Calculated properties

PBEsol + Boltzmann transport with a constant relaxation time predicts that Sr₂PbGe₂ [Cmmm, orthorhombic] (r2SCAN-optimized geometry with lattice parameters a < c < b) (remark: the same calculation in r2SCAN missed its lab check on Hall coefficients for a constant mean free path; a component's sign depends on the scattering that is assumed) has an ordinary low-field Hall coefficient RH for B ∥ a at 295 K (negative for electrons) of 0.898 ×10⁻¹⁰ m³/C, a low-field Hall coefficient R0 for H ∥ b at T = 295 K of -0.615 ×10⁻¹⁰ m³/C, an initial slope dρ_H/dB of the ordinary Hall resistivity at 295 K for B ∥ c (negative if electron-like) of 3.23 ×10⁻¹⁰ m³/C and an ordinary Hall effect (OHE) coefficient averaged over orientations at 295 K (weak field, negative for electrons) of 1.17 ×10⁻¹⁰ m³/C.

r²SCAN with spin–orbit coupling + Boltzmann transport with a constant relaxation time predicts that Zr₂Al [I4/mcm, tetragonal] (r2SCAN lattice parameters and atomic positions) (remark: the same calculation in r2SCAN missed its lab check on Hall coefficients for a constant mean free path) has an ordinary low-field Hall coefficient RH for B ∥ a at 295 K (negative for electrons) of 1.17 ×10⁻¹⁰ m³/C, an initial slope dρ_H/dB of the ordinary Hall resistivity at 295 K for B ∥ c (negative if electron-like) of 3.59 ×10⁻¹⁰ m³/C and an ordinary Hall effect (OHE) coefficient averaged over orientations at 295 K (weak field, negative for electrons) of 1.98 ×10⁻¹⁰ m³/C.

PBEsol + Boltzmann transport with a constant relaxation time predicts that body-centered cubic sodium (r2SCAN lattice parameters and atomic positions) (remark: the same calculation in r2SCAN missed its lab check on Hall coefficients for a constant mean free path) has a weak-field ordinary Hall coefficient at 295 K of -2.35 ×10⁻¹⁰ m³/C.

HSE06 + Boltzmann transport with a constant relaxation time gives BaPtCd₂ [Cmcm, orthorhombic] (r2SCAN-optimized geometry with lattice parameters a < c < b) (remark: the same calculation in r2SCAN missed its lab check on Hall coefficients for a constant mean free path; a component's sign depends on the scattering that is assumed; so anisotropic that a polycrystal's value can lie far from the mean) an ordinary low-field Hall coefficient RH for B ∥ a at 295 K (negative for electrons) of 3.06 ×10⁻¹⁰ m³/C, a low-field Hall coefficient R0 for H ∥ b at T = 295 K of 3.18 ×10⁻¹⁰ m³/C, an initial slope dρ_H/dB of the ordinary Hall resistivity at 295 K for B ∥ c (negative if electron-like) of -0.217 ×10⁻¹⁰ m³/C and an ordinary Hall effect (OHE) coefficient averaged over orientations at 295 K (weak field, negative for electrons) of 2.01 ×10⁻¹⁰ m³/C.

r²SCAN with spin–orbit coupling + Boltzmann transport with a constant mean free path predicts that LuPt₂Si₂ [I4/mmm, tetragonal] (r2SCAN lattice parameters and atomic positions) (remark: the same calculation in r2SCAN missed its lab check; a component's sign depends on the scattering that is assumed) has an ordinary low-field Hall coefficient RH for B ∥ a at 295 K (negative for electrons) of 2.38 ×10⁻¹⁰ m³/C, an initial slope dρ_H/dB of the ordinary Hall resistivity at 295 K for B ∥ c (negative if electron-like) of 0.362 ×10⁻¹⁰ m³/C and an ordinary Hall effect (OHE) coefficient averaged over orientations at 295 K (weak field, negative for electrons) of 1.71 ×10⁻¹⁰ m³/C.

PBEsol + Boltzmann transport with a constant relaxation time predicts that Ca₃Ni₄Ga₄ [I4̄3m, cubic] (r2SCAN lattice parameters and atomic positions) (remark: the same calculation in r2SCAN missed its lab check on Hall coefficients for a constant mean free path) has a weak-field ordinary Hall coefficient at 295 K of -3.22 ×10⁻¹⁰ m³/C.

LAK + Boltzmann transport with a constant relaxation time gives D019 ZrNi₃ [P6₃/mmc, hexagonal] (r2SCAN lattice parameters and atomic positions) (remark: the same calculation in r2SCAN missed its lab check on Hall coefficients for a constant mean free path; a component's sign depends on the scattering that is assumed; so anisotropic that a polycrystal's value can lie far from the mean) an ordinary low-field Hall coefficient RH for B ∥ a at 295 K (negative for electrons) of 24.5 ×10⁻¹⁰ m³/C, an initial slope dρ_H/dB of the ordinary Hall resistivity at 295 K for B ∥ c (negative if electron-like) of 65.4 ×10⁻¹⁰ m³/C and an ordinary Hall effect (OHE) coefficient averaged over orientations at 295 K (weak field, negative for electrons) of 38.1 ×10⁻¹⁰ m³/C.

LAK + Boltzmann transport with a constant mean free path gives Sc₉Ni₅Ge₈ [Immm, orthorhombic] (relaxed using the r2SCAN functional, a the shortest axis and c the longest) (remark: the same calculation in r2SCAN missed its lab check; a component's sign depends on the scattering that is assumed; may not be converged; so anisotropic that a polycrystal's value can lie far from the mean) an ordinary low-field Hall coefficient RH for B ∥ a at 295 K (negative for electrons) of 10.0 ×10⁻¹⁰ m³/C, a low-field Hall coefficient R0 for H ∥ b at T = 295 K of -1.81 ×10⁻¹⁰ m³/C, an initial slope dρ_H/dB of the ordinary Hall resistivity at 295 K for B ∥ c (negative if electron-like) of 0.666 ×10⁻¹⁰ m³/C and an ordinary Hall effect (OHE) coefficient averaged over orientations at 295 K (weak field, negative for electrons) of 2.96 ×10⁻¹⁰ m³/C.

PBEsol + Boltzmann transport with a constant mean free path gives Al₆Re [Cmcm, orthorhombic] (crystal structure from r2SCAN, cell edges b, a, c in order of increasing length) (remark: the same calculation in r2SCAN missed its lab check; the mean Hall coefficient's sign depends on the scattering that is assumed; so anisotropic that a polycrystal's value can lie far from the mean) an ordinary low-field Hall coefficient RH for B ∥ a at 295 K (negative for electrons) of -0.629 ×10⁻¹⁰ m³/C, a low-field Hall coefficient R0 for H ∥ b at T = 295 K of -2.60 ×10⁻¹⁰ m³/C, an initial slope dρ_H/dB of the ordinary Hall resistivity at 295 K for B ∥ c (negative if electron-like) of 1.02 ×10⁻¹⁰ m³/C and an ordinary Hall effect (OHE) coefficient averaged over orientations at 295 K (weak field, negative for electrons) of -0.735 ×10⁻¹⁰ m³/C.

HSE06 + Boltzmann transport with a constant mean free path gives OsO2 [Pa-3] (r2SCAN structure) (remark: the same calculation in r2SCAN missed its lab check) a weak-field ordinary Hall coefficient at 295 K of 7.08 ×10⁻¹⁰ m³/C.

RPBE + Boltzmann transport with electron-phonon scattering predicts that epsilon-TiH2 [I4/mmm] (remark: the same calculation in r2SCAN missed its lab check on Hall coefficients for a constant mean free path) has an ordinary low-field Hall coefficient RH for B ∥ a at 295 K (negative for electrons) of -2.61 ×10⁻¹⁰ m³/C, an initial slope dρ_H/dB of the ordinary Hall resistivity at 295 K for B ∥ c (negative if electron-like) of -6.23 ×10⁻¹⁰ m³/C, an ordinary Hall effect (OHE) coefficient averaged over orientations at 295 K (weak field, negative for electrons) of -3.82 ×10⁻¹⁰ m³/C and a phonon-limited μH at 295 K (from directional averages) of 9.8 cm² V⁻¹ s⁻¹.

r²SCAN + Boltzmann transport with a constant relaxation time gives Mg3Au [P-3c1] (r2SCAN structure) (remark: this method missed its lab check on Hall coefficients for a constant mean free path; a component's sign depends on the scattering that is assumed) an ordinary low-field Hall coefficient RH for B ∥ a at 295 K (negative for electrons) of 1.68 ×10⁻¹⁰ m³/C, an initial slope dρ_H/dB of the ordinary Hall resistivity at 295 K for B ∥ c (negative if electron-like) of 0.174 ×10⁻¹⁰ m³/C and an ordinary Hall effect (OHE) coefficient averaged over orientations at 295 K (weak field, negative for electrons) of 1.18 ×10⁻¹⁰ m³/C.

LAK + Boltzmann transport with a constant mean free path gives antiperovskite Y₃TlC (r2SCAN lattice parameters and atomic positions) (remark: the same calculation in r2SCAN missed its lab check; its Fermi surface is small, so slight doping could change this greatly) a weak-field ordinary Hall coefficient at 295 K of -219 ×10⁻¹⁰ m³/C.

r²SCAN + Boltzmann transport with a constant mean free path predicts that LaNi₂Si [R3̄m, rhombohedral] (r2SCAN lattice parameters and atomic positions) (remark: this method missed its lab check; so anisotropic that a polycrystal's value can lie far from the mean) has an ordinary low-field Hall coefficient RH for B ∥ a at 295 K (negative for electrons) of 2.29 ×10⁻¹⁰ m³/C, an initial slope dρ_H/dB of the ordinary Hall resistivity at 295 K for B ∥ c (negative if electron-like) of 3.21 ×10⁻¹⁰ m³/C and an ordinary Hall effect (OHE) coefficient averaged over orientations at 295 K (weak field, negative for electrons) of 2.60 ×10⁻¹⁰ m³/C.

r²SCAN + Boltzmann transport with a constant relaxation time predicts that thallium monotelluride (TlTe) [I4/mcm, tetragonal] (r2SCAN lattice parameters and atomic positions) (remark: this method missed its lab check on Hall coefficients for a constant mean free path; without dispersion, so weakly bound layers or chains may lie too far apart; a component's sign depends on the scattering that is assumed; so anisotropic that a polycrystal's value can lie far from the mean) has an ordinary low-field Hall coefficient RH for B ∥ a at 295 K (negative for electrons) of -4.65 ×10⁻¹⁰ m³/C, an initial slope dρ_H/dB of the ordinary Hall resistivity at 295 K for B ∥ c (negative if electron-like) of 34.1 ×10⁻¹⁰ m³/C and an ordinary Hall effect (OHE) coefficient averaged over orientations at 295 K (weak field, negative for electrons) of 8.27 ×10⁻¹⁰ m³/C.

r²SCAN with spin–orbit coupling + Boltzmann transport with a constant mean free path gives SrCu [P6₃/mmc, hexagonal] (r2SCAN lattice parameters and atomic positions) (remark: the same calculation in r2SCAN missed its lab check; without dispersion, so weakly bound layers or chains may lie too far apart) an ordinary low-field Hall coefficient RH for B ∥ a at 295 K (negative for electrons) of -4.49 ×10⁻¹⁰ m³/C, an initial slope dρ_H/dB of the ordinary Hall resistivity at 295 K for B ∥ c (negative if electron-like) of 3.85 ×10⁻¹⁰ m³/C and an ordinary Hall effect (OHE) coefficient averaged over orientations at 295 K (weak field, negative for electrons) of -1.71 ×10⁻¹⁰ m³/C.

PBEsol + Boltzmann transport with a constant mean free path predicts that Lu5Ge3C [P63/mcm] (r2SCAN structure) (remark: the same calculation in r2SCAN missed its lab check; so anisotropic that a polycrystal's value can lie far from the mean) has an ordinary low-field Hall coefficient RH for B ∥ a at 295 K (negative for electrons) of 8.75 ×10⁻¹⁰ m³/C, an initial slope dρ_H/dB of the ordinary Hall resistivity at 295 K for B ∥ c (negative if electron-like) of -3.90 ×10⁻¹⁰ m³/C and an ordinary Hall effect (OHE) coefficient averaged over orientations at 295 K (weak field, negative for electrons) of 4.54 ×10⁻¹⁰ m³/C.

LAK + Boltzmann transport with a constant relaxation time gives ScPtZn [Cmcm, orthorhombic] (r2SCAN-optimized geometry with lattice parameters a < c < b) (remark: the same calculation in r2SCAN missed its lab check on Hall coefficients for a constant mean free path; a component's sign depends on the scattering that is assumed) an ordinary low-field Hall coefficient RH for B ∥ a at 295 K (negative for electrons) of 0.356 ×10⁻¹⁰ m³/C, a low-field Hall coefficient R0 for H ∥ b at T = 295 K of 0.597 ×10⁻¹⁰ m³/C, an initial slope dρ_H/dB of the ordinary Hall resistivity at 295 K for B ∥ c (negative if electron-like) of -0.502 ×10⁻¹⁰ m³/C and an ordinary Hall effect (OHE) coefficient averaged over orientations at 295 K (weak field, negative for electrons) of 0.150 ×10⁻¹⁰ m³/C.

r²SCAN with spin–orbit coupling + Boltzmann transport with a constant relaxation time predicts that LaBi [Fm-3m] (r2SCAN structure) (remark: the same calculation in r2SCAN missed its lab check on Hall coefficients for a constant mean free path; without dispersion, so weakly bound layers or chains may lie too far apart; the mean Hall coefficient's sign depends on the scattering that is assumed) has a weak-field ordinary Hall coefficient at 295 K of -8.19 ×10⁻¹⁰ m³/C.

HSE06 + Boltzmann transport with a constant relaxation time predicts that CuAuSn [I4/mmm, tetragonal] (r2SCAN lattice parameters and atomic positions) (remark: the same calculation in r2SCAN missed its lab check on Hall coefficients for a constant mean free path) has an ordinary low-field Hall coefficient RH for B ∥ a at 295 K (negative for electrons) of -1.03 ×10⁻¹⁰ m³/C, an initial slope dρ_H/dB of the ordinary Hall resistivity at 295 K for B ∥ c (negative if electron-like) of -0.545 ×10⁻¹⁰ m³/C and an ordinary Hall effect (OHE) coefficient averaged over orientations at 295 K (weak field, negative for electrons) of -0.870 ×10⁻¹⁰ m³/C.

HSE06 + Boltzmann transport with a constant mean free path predicts that molybdenum borocarbide (Mo₂BC) [Cmcm, orthorhombic] (r2SCAN-optimized geometry with lattice parameters c < a < b) (remark: the same calculation in r2SCAN missed its lab check; the lattice has imaginary phonons at 295 K in one or more functionals; so anisotropic that a polycrystal's value can lie far from the mean) has an ordinary low-field Hall coefficient RH for B ∥ a at 295 K (negative for electrons) of -1.72 ×10⁻¹⁰ m³/C, a low-field Hall coefficient R0 for H ∥ b at T = 295 K of -1.69 ×10⁻¹⁰ m³/C, an initial slope dρ_H/dB of the ordinary Hall resistivity at 295 K for B ∥ c (negative if electron-like) of -2.72 ×10⁻¹⁰ m³/C and an ordinary Hall effect (OHE) coefficient averaged over orientations at 295 K (weak field, negative for electrons) of -2.04 ×10⁻¹⁰ m³/C.

PBEsol + Boltzmann transport with a constant relaxation time predicts that ScNi2 [Fd-3m] (r2SCAN structure) (remark: the same calculation in r2SCAN missed its lab check on Hall coefficients for a constant mean free path) has a weak-field ordinary Hall coefficient at 295 K of 3.73 ×10⁻¹⁰ m³/C.

LAK + Boltzmann transport with a constant relaxation time gives molybdenum diphosphide (MoP₂) [Cmc2₁, orthorhombic] (r2SCAN-optimized geometry with lattice parameters a < c < b) (remark: the same calculation in r2SCAN missed its lab check on Hall coefficients for a constant mean free path; a component's sign depends on the scattering that is assumed; so anisotropic that a polycrystal's value can lie far from the mean) an ordinary low-field Hall coefficient RH for B ∥ a at 295 K (negative for electrons) of -32.6 ×10⁻¹⁰ m³/C, a low-field Hall coefficient R0 for H ∥ b at T = 295 K of -10.5 ×10⁻¹⁰ m³/C, an initial slope dρ_H/dB of the ordinary Hall resistivity at 295 K for B ∥ c (negative if electron-like) of -33.6 ×10⁻¹⁰ m³/C and an ordinary Hall effect (OHE) coefficient averaged over orientations at 295 K (weak field, negative for electrons) of -25.6 ×10⁻¹⁰ m³/C.

r²SCAN with spin–orbit coupling + Boltzmann transport with a constant relaxation time gives Zr3NiO [Cmcm] (r2SCAN structure, axes a < c < b) (remark: the same calculation in r2SCAN missed its lab check on Hall coefficients for a constant mean free path; a component's sign depends on the scattering that is assumed) an ordinary low-field Hall coefficient RH for B ∥ a at 295 K (negative for electrons) of -1.47 ×10⁻¹⁰ m³/C, a low-field Hall coefficient R0 for H ∥ b at T = 295 K of -1.46 ×10⁻¹⁰ m³/C, an initial slope dρ_H/dB of the ordinary Hall resistivity at 295 K for B ∥ c (negative if electron-like) of -0.847 ×10⁻¹⁰ m³/C and an ordinary Hall effect (OHE) coefficient averaged over orientations at 295 K (weak field, negative for electrons) of -1.26 ×10⁻¹⁰ m³/C.

r²SCAN + Boltzmann transport with a constant relaxation time predicts that Ni₃Te₂ [P2₁/m, monoclinic] (crystal structure from r2SCAN, cell edges b, a, c in order of increasing length) (remark: this method missed its lab check on Hall coefficients for a constant mean free path; a component's sign depends on the scattering that is assumed) has an ordinary Hall effect (OHE) coefficient averaged over orientations at 295 K (weak field, negative for electrons) of 1.97 ×10⁻¹⁰ m³/C.

r²SCAN + Boltzmann transport with electron-phonon scattering predicts that LiPtIn₂ [Fm3̄m, cubic] (remark: this method missed its lab check on Hall coefficients for a constant mean free path) has a weak-field ordinary Hall coefficient at 295 K of 1.33 ×10⁻¹⁰ m³/C and a Hall mobility limited by electron-phonon scattering at T = 295 K of 15 cm² V⁻¹ s⁻¹.

r²SCAN + Boltzmann transport with a constant mean free path predicts that SrHgSn [P6₃mc, hexagonal] (r2SCAN lattice parameters and atomic positions) (remark: this method missed its lab check; its Fermi surface is small, so slight doping could change this greatly) has an ordinary low-field Hall coefficient RH for B ∥ a at 295 K (negative for electrons) of -43.9 ×10⁻¹⁰ m³/C, an initial slope dρ_H/dB of the ordinary Hall resistivity at 295 K for B ∥ c (negative if electron-like) of -147 ×10⁻¹⁰ m³/C and an ordinary Hall effect (OHE) coefficient averaged over orientations at 295 K (weak field, negative for electrons) of -78.1 ×10⁻¹⁰ m³/C.

r²SCAN with spin–orbit coupling + Boltzmann transport with a constant relaxation time predicts that La5Pb3P [P63/mcm] (r2SCAN structure) (remark: the same calculation in r2SCAN missed its lab check on Hall coefficients for a constant mean free path; its Fermi surface is small, so slight doping could change this greatly; the mean Hall coefficient's sign depends on the scattering that is assumed) has an ordinary low-field Hall coefficient RH for B ∥ a at 295 K (negative for electrons) of -106 ×10⁻¹⁰ m³/C, an initial slope dρ_H/dB of the ordinary Hall resistivity at 295 K for B ∥ c (negative if electron-like) of -623 ×10⁻¹⁰ m³/C and an ordinary Hall effect (OHE) coefficient averaged over orientations at 295 K (weak field, negative for electrons) of -278 ×10⁻¹⁰ m³/C.

LAK + Boltzmann transport with a constant relaxation time predicts that nisbite (nickel diantimonide) (r2SCAN-optimized geometry with lattice parameters c < a < b) (remark: the same calculation in r2SCAN missed its lab check on Hall coefficients for a constant mean free path; the mean Hall coefficient's sign depends on the scattering that is assumed) has an ordinary low-field Hall coefficient RH for B ∥ a at 295 K (negative for electrons) of 2.23 ×10⁻¹⁰ m³/C, a low-field Hall coefficient R0 for H ∥ b at T = 295 K of 3.10 ×10⁻¹⁰ m³/C, an initial slope dρ_H/dB of the ordinary Hall resistivity at 295 K for B ∥ c (negative if electron-like) of -0.263 ×10⁻¹⁰ m³/C and an ordinary Hall effect (OHE) coefficient averaged over orientations at 295 K (weak field, negative for electrons) of 1.69 ×10⁻¹⁰ m³/C.

r²SCAN with spin–orbit coupling + Boltzmann transport with a constant relaxation time predicts that SrCd₂Ga₂ [I4/mmm, tetragonal] (r2SCAN lattice parameters and atomic positions) (remark: the same calculation in r2SCAN missed its lab check on Hall coefficients for a constant mean free path) has an ordinary low-field Hall coefficient RH for B ∥ a at 295 K (negative for electrons) of 1.09 ×10⁻¹⁰ m³/C, an initial slope dρ_H/dB of the ordinary Hall resistivity at 295 K for B ∥ c (negative if electron-like) of -0.025 ×10⁻¹⁰ m³/C and an ordinary Hall effect (OHE) coefficient averaged over orientations at 295 K (weak field, negative for electrons) of 0.722 ×10⁻¹⁰ m³/C.

LAK + Boltzmann transport with a constant relaxation time predicts that Chevrel-phase lanthanum molybdenum sulfide (r2SCAN lattice parameters and atomic positions) (remark: the same calculation in r2SCAN missed its lab check on Hall coefficients for a constant mean free path; so anisotropic that a polycrystal's value can lie far from the mean) has an ordinary low-field Hall coefficient RH for B ∥ a at 295 K (negative for electrons) of 11.2 ×10⁻¹⁰ m³/C, an initial slope dρ_H/dB of the ordinary Hall resistivity at 295 K for B ∥ c (negative if electron-like) of 53.7 ×10⁻¹⁰ m³/C and an ordinary Hall effect (OHE) coefficient averaged over orientations at 295 K (weak field, negative for electrons) of 25.4 ×10⁻¹⁰ m³/C.

r²SCAN with spin–orbit coupling + Boltzmann transport with a constant mean free path predicts that LaIr₃Ge₂ [P6/mmm, hexagonal] (r2SCAN lattice parameters and atomic positions) (remark: the same calculation in r2SCAN missed its lab check; so anisotropic that a polycrystal's value can lie far from the mean) has an ordinary low-field Hall coefficient RH for B ∥ a at 295 K (negative for electrons) of 1.03 ×10⁻¹⁰ m³/C, an initial slope dρ_H/dB of the ordinary Hall resistivity at 295 K for B ∥ c (negative if electron-like) of -13.6 ×10⁻¹⁰ m³/C and an ordinary Hall effect (OHE) coefficient averaged over orientations at 295 K (weak field, negative for electrons) of -3.86 ×10⁻¹⁰ m³/C.